[B3LYP-D4/C-PCM] the third transition state in the aqueous cleavage of the Ga-O bond of Ga(OH)2(H2O)-OSn(OH)3 (a cluster model of an oxide of In, Ga, Zn or Sn, such as IGZO or ITO) by oxalic acid, 3 further explicit waters, etchant at 1 mol/L, a path on which the metal first binds the new group; at this point: Ga-O breaks: Ga-O bond distance (bond to the leaving group) = 2.620 angstrom, magnitude of the imaginary vibrational frequency = 89 1/cm